Ba2HoGaSe5 [Pnma, orthorhombic] was studied in HSE06, where its volume equals 29.3 Å³ per atom.
Within r2SCAN, Mn4NiSb4 [P6_3/mmc, hexagonal] is found to have a volume of 19.7 Å³ per atom.